r2SCAN meta-GGA predicts that Rb2ZnGeSe4 in I-42m (-1% biaxial strain parallel to (100)) has a strain energy E_s of 1.187 meV per atom and a mean in-plane stress σ_∥ (positive = tensile) of -0.677 GPa.